crystal	case	functional	result
Zn-Ti co-doped h-BN-like AlN (16.7% Zn, 16.7% Ti of cation sites), constrained to be planar	lattice-matched in plane to wurtzite (0001), biaxially strained by +2%, one SQS supercell (Al₃₂Zn₈Ti₈N₄₈)	r2SCAN+rVV10	mean Bader charge of Al 2.52 e; mean Bader charge of Zn 1.15 e; mean Bader charge of Ti 2.04 e; mean Bader charge of N -2.21 e
layered hexagonal (held flat) Al0.75Sc0.25N with Mg on 8.33% of the cation sites and Si on 8.33% of the cation sites	stress-free, one quasi-random Al28Sc12Si4Mg4N48 cell	r2SCAN+rVV10	mean Bader charge of Al 2.51 e; mean Bader charge of Si 3.12 e; mean Bader charge of Sc 1.88 e; mean Bader charge of Mg 1.70 e; mean Bader charge of N -2.34 e